{"compound": "MgZnO2", "space_group": "P3m1", "system": "+1.5% uniaxial strain along [0001]", "method": "r2SCAN", "conduction-band effective mass [m0]": 0.28}
{"compound": "BN", "space_group": "F-43m", "system": "+1% biaxial strain in the (001) plane", "method": "GLLB-SC", "conduction-band effective mass [m0]": 0.39}